Simulation summary

the gas-phase dissociation PhCF3⁺ → C7H5F2 (SMILES F[C](F)c1ccccc1) + F⁺ (parent molecule: trifluoromethylbenzene) was studied in ωB97M-V//ωB97X-D3(BJ) (remark: not checked against measurements), where its E_diss at 0 K equals 13.00 eV.
HfOI2⁺ → HfI2⁺ + O (gas phase) was studied in ωB97M-V//ωB97X-D3(BJ) (remark: not checked against measurements), where its E_diss at 0 K equals 5.34 eV.
the gas-phase dissociation AlH2(nBu)⁻ → AlH2⁻ + nBu was studied in ωB97M-V//ωB97X-D3(BJ) (remark: not checked against measurements), where its E_diss at 0 K equals 2.40 eV.
Within ωB97M-V//ωB97X-D3(BJ), cleavage of free SbFBr2⁺ into SbBr2 and F with the charge retained on the F fragment (remark: not checked against measurements) is found to have an E_diss at 0 K of 11.84 eV.
the gas-phase dissociation Mo(NtBu)H⁻ → Mo(NtBu)⁻ + H was studied in ωB97M-V//ωB97X-D3(BJ) (remark: not checked against measurements; a ground state's spin is unsure), where its E_diss at 0 K equals 3.12 eV.
the gas-phase dissociation CdMe2⁺ → CdMe⁺ + CH3 was studied in ωB97M-V//ωB97X-D3(BJ) (remark: not checked against measurements), where its E_diss at 0 K equals 1.12 eV.
Within ωB97M-V//ωB97X-D3(BJ), the gas-phase dissociation AlMe(SH)⁻ → Al(SH) + CH3⁻ (remark: not checked against measurements) is found to have an E_diss at 0 K of 3.02 eV.
Within ωB97M-V//ωB97X-D3(BJ), the gas-phase dissociation SiMe3(OtBu)⁺ → SiMe3 + OtBu⁺ (rearranged) (remark: not checked against measurements) is found to have an E_diss at 0 K of 1.96 eV.
Within ωB97M-V//ωB97X-D3(BJ), the gas-phase dissociation SiH2Cl2⁺ → SiHCl2⁺ + H (remark: not checked against measurements) is found to have an E_diss at 0 K of 0.36 eV.
Within ωB97M-V//ωB97X-D3(BJ), the gas-phase dissociation InMe3(OMe2)⁺ → InMe3⁺ + Me2O (remark: not checked against measurements) is found to have an E_diss at 0 K of 1.14 eV.
Within ωB97M-V//ωB97X-D3(BJ), the gas-phase dissociation Hf(SH)2⁻ → Hf(SH)⁻ (rearranged) + SH (remark: not checked against measurements) is found to have an E_diss at 0 K of 2.55 eV.
Within ωB97M-V//ωB97X-D3(BJ), the gas-phase dissociation iPrNH2⁺ → NHiPr⁺ (rearranged) + H (parent molecule: isopropylamine) (remark: not checked against measurements) is found to have an E_diss at 0 K of 0.38 eV.
the gas-phase dissociation MoCp2(NH2)⁻ → MoCp(NH2) + Cp⁻ was studied in ωB97M-V//ωB97X-D3(BJ) (remark: not checked against measurements), where its E_diss at 0 K equals 2.27 eV.
cleavage of free CH3Br⁺ into CH2Br and H with the charge retained on the H fragment was studied in ωB97M-V//ωB97X-D3(BJ) (remark: not checked against measurements), where its E_diss at 0 K equals 7.42 eV.
Within ωB97M-V//ωB97X-D3(BJ), the gas-phase dissociation NHiPr⁺ (rearranged) → MeCH=NH⁺ + CH3 (parent molecule: isopropylaminyl radical) (remark: not checked against measurements) is found to have an E_diss at 0 K of 5.32 eV.
C2F4⁺ → C2F3⁺ + F (gas phase) (parent molecule: tetrafluoroethylene) was studied in ωB97M-V//ωB97X-D3(BJ) (remark: not checked against measurements; a ground state's spin is unsure), where its E_diss at 0 K equals 5.60 eV.
Within ωB97M-V//ωB97X-D3(BJ), the gas-phase dissociation Si(CF3)2⁺ (rearranged) → Si(CF3)⁺ (rearranged) + CF3 (remark: not checked against measurements) is found to have an E_diss at 0 K of 1.58 eV.
the gas-phase dissociation ZrCl(OMe)3⁻ → Zr(OMe)3 + Cl⁻ was studied in ωB97M-V//ωB97X-D3(BJ) (remark: not checked against measurements; the ion is at best metastable; a dipole-bound anion wouldn't show in this basis), where its E_diss at 0 K equals 1.59 eV.
the dissociation of ZrF(OH)⁻ into Zr(OH) and F⁻ in the gas phase was studied in ωB97M-V//ωB97X-D3(BJ) (remark: not checked against measurements), where its E_diss at 0 K equals 4.11 eV.
the gas-phase dissociation HfF2(NMe2)2⁻ → HfF2(NMe2) + NMe2⁻ was studied in ωB97M-V//ωB97X-D3(BJ) (remark: not checked against measurements; the ion is at best metastable; a dipole-bound anion wouldn't show in this basis), where its E_diss at 0 K equals 3.40 eV.
cleavage of free IrH(CO)2⁺ into Ir(CO)2 and H with the charge retained on the H fragment was studied in ωB97M-V//ωB97X-D3(BJ) (remark: not checked against measurements; includes a large, rough spin-orbit shift), where its E_diss at 0 K equals 8.20 eV.
cleavage of free Te(CF3)Cl⁺ into Te(CF3) and Cl with the charge retained on the Cl fragment was studied in ωB97M-V//ωB97X-D3(BJ) (remark: not checked against measurements), where its E_diss at 0 K equals 6.44 eV.
the gas-phase dissociation BCl(OH)⁺ → BCl⁺ + OH was studied in ωB97M-V//ωB97X-D3(BJ) (remark: not checked against measurements), where its E_diss at 0 K equals 7.54 eV.
Within ωB97M-V//ωB97X-D3(BJ), the gas-phase dissociation Ta(NtBu)(NEtMe)2⁺ (rearranged) → Ta(NtBu)(NEtMe) + NEtMe⁺ (rearranged) (remark: not checked against measurements) is found to have an E_diss at 0 K of 3.44 eV.